First-principles data

| Compound | Symmetry | Theory | Bulk modulus B [GPa] |
|---|---|---|---|
| AlGaGeZr | No. 119 | r2SCAN | 110 |
| Hg2Tl7 | No. 164 | r²SCAN+rVV10 | 36 |
| Na2RhN | Immm | r2SCAN | 61 |
| C3ScZr2 | No. 12 | r2SCAN | 204 |
| N3SmZr2 | No. 164 | r2SCAN | 225 |
| As49Ir3La4Os12 | No. 146 | r2SCAN | 139 |
| Li5AlF8 | Pmc21 | r2SCAN | 57 |
| Mg2O6SnTi | No. 148 | r2SCAN | 168 |
| Hg2MgSSe2 | No. 36 | r²SCAN+rVV10 | 55 |
| Sc6Ti3C7 | P-31m | r2SCAN | 142 |
| L12-ordered Au3Cu | - | r2SCAN | 154 |
| B3C15Cs2 | No. 194 | r2SCAN | 91 |